DFT results

Q: What does HSE06 on r2SCAN geometries give for a Zn atom (bonded to 3 O at 1.84 to 1.90 Å) in amorphous InGaZnO4 of low density (5.24 g/cm³) (defect-free, quenched sample 4) (remark: such values missed their lab check; a learned potential made the glass)?
A: The quadrupole coupling C_Q of ⁶⁷Zn is 55.7 MHz.

Task: estimate the HSE06 on r2SCAN geometries result for a Zn atom (neighbours O at 1.96, 1.98, 2.02 and 2.03 Å; nearest metal Zn at 2.67 Å; 3.21 Å from the defect) at interstitial H (charge +1; as a hydroxyl; nearest metals Zn at 2.5 Å, Zn at 2.5 Å, Zn at 2.6 Å, Zn at 2.6 Å and Zn at 2.6 Å) in amorphous In-Zn oxide (In:Zn = 1:3) (remark: such values missed their lab check; a learned potential made the glass; includes a lasting rearrangement of the glass).
Answer: quadrupole coupling C_Q of ⁶⁷Zn -10.3 MHz and field-gradient asymmetry η 0.68

Q: What does DFT (r2SCAN) give for a Zn atom (bonded to 4 O; 3.60 Å from the defect) at interstitial H (charge -1; as H on metal; nearest metals Zn at 1.6 Å, Zn at 1.6 Å, In at 2.7 Å, Zn at 3.1 Å and Zn at 3.2 Å) in amorphous InGaZnO_x (In/Ga/Zn molar ratio 1/3/6) (remark: such values missed their lab check; a learned potential made the glass; usually not the lowest form at this charge; includes a lasting rearrangement of the glass)?
A: The quadrupole coupling C_Q of ⁶⁷Zn is -17.4 MHz and the field-gradient asymmetry η is 0.72.

Task: estimate the DFT (r2SCAN) result for a Zn atom (bonded to 4 O; 3.08 Å from the defect) at an O vacancy holding two H (charge +2; as one H on metal and a hydroxyl; the missing O was bonded to 2 In and 1 Zn; nearest metals Zn at 1.9 Å, In at 2.0 Å, In at 2.3 Å, In at 3.2 Å and In at 3.4 Å) in amorphous In-Zn-O with In:Zn = 1:1 (remark: such values missed their lab check; a learned potential made the glass).
Answer: quadrupole coupling C_Q of ⁶⁷Zn -21.7 MHz and field-gradient asymmetry η 0.49